{"compound": "Pd13Te2", "space_group": "P-1", "system": "face: (1 1 3)", "method": "r2SCAN", "surface energy of the lowest termination of (113) [J/m²]": 0.93, "work function of the lowest termination of (113) [eV]": 4.80}